First-principles data

| Formula | Symmetry | Case | Method | Calculated lowest direct band-gap energy E_dir [eV] | experiment |
|---|---|---|---|---|---|
| VAg2PO6 | C2/m | at 8 GPa | DD-RSH-CAM+SOC | 4.442 | - |
| zinc oxide (ZnO) | P3m1 | +1.2% biaxial strain in the (0001) plane | GW (G0W0@HSE06) | 2.937 | unstrained ZnO (P63mc): band gap = 3.37 eV (300 K) |
| BiAlBa2O6 | Fm-3m | on the lattice of Ba2ScBiO6 | HSE | 0.309 | - |
| Hf2TiSiC4 | P3m1 | - | B3LYP | 2.354 | - |